In-site Cu in the core of the 30° In-core Shockley partial in InP (space group F4̄3m, no. 216) (Burgers vector 1/6⟨112⟩, line along ⟨110⟩, glide plane (111), core structure: glide set, with its core atoms paired along the line, one defect per 16.7 Å of line) was studied in r2SCAN meta-GGA, where its nearest-neighbor distance of Cu in bulk, q = -2 equals 2.31 Å and its Lowdin charge of Cu, bulk defect in charge state -2 equals 0.76 e.

The reaction Hf(NMe2)3* + F* + HNMe2(g) → Hf(NMe2)4* + HF(g) at a top Hf atom (originally bonded to 6 F) on HfOF₂ in the amorphous phase (1.39 nm² slab cell) was studied in RPBE//r2SCAN+rVV10 (remark: not checked against measurements; one site of one small amorphous model), where its energy change on ligand uptake equals 2.01 eV.